Calculated properties

compound; symmetry; system; method; remark; result
Cr5Ga2Hf; P-4m2; -; SOGGA; -; enthalpy of formation 0.00 eV per atom
HgS2Zn; P3m1; -; GGA-PBEsol; without LO-TO splitting; highest optical phonon frequency at Γ 332 cm^-1
BaIInO6; P312; -; WC; -; calculated lowest direct band-gap energy E_dir 2.454 eV
magnesium selenate; I-4; -; HSE; -; frequency of the lowest Γ-point optical mode (negative values denote imaginary frequencies) 92.20 cm^-1
CaSr2Zn; P4mm; -; r2SCAN+rVV10; -; atomic volume 38.1 Å³ per atom
lithium hexahydridoplatinate(IV); Fm-3m; ε_biax = +3.6% in the (001) plane; CHGNet 0.3.0 (machine-learned potential); -; "strain-induced change in total energy 1.231 meV/atom; average in-plane stress (tensile positive) 0.734 GPa"
OSr2Te; P4/nmm; -; r²SCAN; without LO-TO splitting; highest optical phonon frequency at Γ 396 cm^-1
AgBaS2ScTe; Cmcm; -; LDA; doubtful; hole effective mass mh* harmonically averaged over directions 0.366 m_0